Compound & Space group & Functional & Calculated optical energy gap from BSE on top of G0W0 [eV] & Energy of the lowest-lying direct excitonic state at the G₀W₀+BSE level [eV] & Calculated electron–hole binding energy counted in the optical gap E$_{opt}$ [eV] \\
\hline
MgAl(PO4)F2 & Pna21 & G0W0 with the Bethe-Salpeter equation (from r2SCAN) & 9.08 & 9.08 & 1.02 \\